Calculated properties

With PBEsol, we obtain for ordered Rb<sub>0.5</sub>K<sub>0.5</sub>Cl<sub>2</sub> in P-1 (remark: doubtful) a mean electron mass of 1.28 electron masses.
Calculations on In<sub>Ti</sub> in ordered Zr<sub>0.5</sub>Ti<sub>0.5</sub>Se<sub>0.5</sub>Te<sub>1.5</sub> in Pm (1 in every 4 substituted) with r2SCAN (remark: doubtful: it includes the strain energy of another functional's geometry) yield a substitution energy of 2.18 eV.
With HSE06, we obtain for Co<sub>2</sub>RhSc<sub>3</sub> in P4/mmm a spin polarisation near the Fermi level of 10.10 % and a largest spin moment on one atom of 1.418 μB.
Calculations on H substituting for O in Gd2O3 in Ia-3 (1 in 24) with SevenNet-0 (machine-learned potential) yield a substitution energy of 4.58 eV.
With r2SCAN, we obtain for Sb<sub>Ti</sub> in tetragonal perovskite lead titanate (1 in every 8 substituted) (remark: doubtful) a net spin moment of the cell of 0.111 μB and a largest spin moment on one atom of 0.038 μB.
With MACE-MPA-0 (machine-learned potential), we obtain for MgLaRu in P-62m an energy of formation of -0.21 eV per atom.
With BEEF-vdW, we obtain for V<sub>Ni</sub><sup>×</sup> (site 2 of 3) in Ni<sub>3</sub>RhFe<sub>4</sub> in Pmma (32-atom host supercell) a density of states within about 0.4 eV of the Fermi level of 0.970 states/eV per atom, a spin polarisation near the Fermi level of -54.51 %, a net spin moment of the cell of 54.04 μB and a largest spin moment on one atom of 2.835 μB.
Calculations on H<sub>i</sub><sup>×</sup> in SnScBa<sub>2</sub>O<sub>6</sub> in Fm-3m (30-atom host supercell) with r²SCAN+SOC yield a density of states within about 0.4 eV of the Fermi level of 0.594 states/eV per atom.
With LDA, we obtain for the SnAuMg<sub>2</sub>(110) surface in P4/mmm (13.8 Å thick film) (remark: doubtful: it includes the strain energy of another functional's geometry) a surface energy of 0.84 J/m².
With PBEsol+DMFT, we obtain for ZnCuNiSr in R3m a largest lasting moment of a d shell in the paramagnet of 0.061 μB and a largest instantaneous moment of a d shell of 0.889 μB.
Calculations on the Ni<sub>2</sub>Ti<sub>3</sub>(110) surface in P4/mmm (6.3 Å thick film) with PBEsol yield a surface energy of 1.95 J/m².
Calculations on In<sub>Mg</sub> in Sn<sub>2</sub>Cu<sub>2</sub>Mg<sub>2</sub>Sr in R-3m (1 in every 8 substituted) with r2SCAN yield a lattice constant a of 4.520 Å, a lattice constant c of 26.68 Å, a mean distance from the doped site to its 10 nearest neighbours of 2.983 Å and a change in volume per atom of -0.365 %.
With r2SCAN, we obtain for the PtTa<sub>8</sub>(100) surface in I4/mmm (4.8 Å thick film) a theoretical band gap of 0.00 eV.
Calculations on the Bi<sub>2</sub>Co<sub>2</sub>TaSc(100) surface in Pmn2<sub>1</sub> (4.3 Å thick film) with HISS+SOC (remark: doubtful: it includes the strain energy of another functional's geometry) yield a surface energy of 1.51 J/m².
Calculations on the InAgAuY(110) surface in F-43m (7.3 Å thick film) with r²SCAN+rVV10 yield a work function of 3.93 eV.
With PET-OMat-S (machine-learned potential), we obtain for CdSnAsSb in Cc an energy of formation of -0.07 eV per atom.
With HSE06, we obtain for RuBaP in P4/nmm (remark: doubtful: it includes the strain energy of another functional's geometry) an energy of formation of -1.02 eV per atom.
Calculations on RbTiSe2 in C2/c with HSE06 yield a net moment of 0.25 μB per atom.
Calculations on a neutral Al vacancy (next to 4 P) in Al3B2P3As2 in R3m (70-atom cell) with PBEsol (remark: doubtful) yield a net spin moment of the cell of 0.500 μB and a largest spin moment on one atom of 0.060 μB.
With HSE06, we obtain for Rh<sub>2</sub>IrVY<sub>2</sub> in C2/m (remark: doubtful: it includes the strain energy of another functional's geometry) an energy of formation of -0.92 eV per atom.
With SevenNet-l3i5 (machine-learned potential), we obtain for Cl<sub>O</sub> (site 1 of 3) in cadmium gallate in Ama2 (1 in every 24 substituted) a substitution energy of 1.25 eV.
Calculations on the (10-10) surface of hcp Sn in P63/mmc (11.7 Å film) with r2SCAN (remark: doubtful) yield a density of states within about 0.2 eV of the Fermi level of 0.494 states/eV per atom.
Calculations on TlK<sub>2</sub>Cl<sub>3</sub> in Immm with r²SCAN+D3(BJ)-ATM yield a volume of 31.3 Å³ per atom.
With PBE0, we obtain for Lu<sub>Sr</sub> in strontium peroxide in Cmcm (1 in every 12 substituted) a theoretical gap between filled and empty levels of 3.715 eV, a net spin moment of the cell of 1 μB and a largest spin moment on one atom of 0.498 μB.
Calculations on a neutral Pt vacancy (site 2 of 3) in PtSe in P42/m (32-atom cell) with PBEsol yield a theoretical gap between filled and empty levels of 0.000 eV.
Calculations on Zn<sub>Ta</sub> in 1T-tantalum disulfide in P-3m1 (25% Zn substitution) with TASK yield a density of states within about 0.4 eV of the Fermi level of 0.254 states/eV per atom.
With PBEsol, we obtain for Sc<sub>Nb</sub> in Mo<sub>2</sub>Nb<sub>2</sub>C<sub>3</sub> in C2/m (1 in every 8 substituted) a density of states within about 0.4 eV of the Fermi level of 0.389 states/eV per atom.
With r2SCAN, we obtain for the Co<sub>2</sub>Ir(11-20) surface in P-6m2 (6.5 Å thick film) (remark: not the ground state; doubtful) a surface energy of 2.54 J/m².
With HSE06, we obtain for Mo substituting for Pt in Pt2Al3 in P-3m1 (1 in 18) (remark: doubtful: it includes the strain energy of another functional's geometry) a substitution energy of 4.43 eV.
Calculations on Zr<sub>4</sub>YO<sub>9</sub> in P1 with HSE06 yield a density of states within about 0.4 eV of the Fermi level of 0.219 states/eV per atom.
With HSE06, we obtain for the CuAuYMg(110) surface in F-43m (4.7 Å thick film) a theoretical band gap of 0.00 eV.
With r2SCAN, we obtain for the (100) surface of ScPtPdZn in I-4m2 (6.1 Å film) a density of states within about 0.2 eV of the Fermi level of 0.605 states/eV per atom.